Calculated properties

Crystal & Space group & Method & Computed band-gap energy [eV] \\
\hline
PbLi$_{2}$SiO$_{4}$ & Pmn2$_{1}$ & DFT (r2SCAN) & 3.92 \\
Al$_{3}$ScO$_{3}$N$_{2}$ & P6$_{3}$/mmc & GW (G₀W₀@r²SCAN) & 5.86 \\
Pt$_{2}$BaB & P4/mbm & DFT-PBEsol & 0.00 \\
KMgPO4 & Pna21 & r²SCAN+rVV10 & 5.27 \\
Th$_{2}$As$_{3}$S & P4mm & DFT (r2SCAN) & 0.00 \\
CsRbHfCl6 & P3m1 & DD-r²SCANH with spin-orbit coupling & 7.34 \\
GaICl$_{4}$ & C2 & hybrid DFT (HSE06) & 3.07 \\
PtB2S4 & I4/m & DFT (r2SCAN) & 2.37 \\
FeNi$_{5}$Li$_{2}$O$_{8}$ & Cmmm & r²SCAN+U & 0.00 \\
LuZrO3I & C2/m & hybrid DFT (HSE06) & 4.11 \\
TaCaNaS$_{4}$ & Pnma & hybrid DFT (HSE06) & 3.49 \\
SnBa$_{2}$TeO$_{6}$ & Fm$\bar{3}$m & hybrid DFT (HSE06) & 1.45 \\